## (CH₃)₃CNH₂* → (CH₃)₃CNH* + H* on Mo(110) precovered with 1.7 C₆H₆/nm², 1.75 nm² cell
RPBE//rev-vdW-DF2 results
activation barrier from the adsorbed reactant: 1.04 eV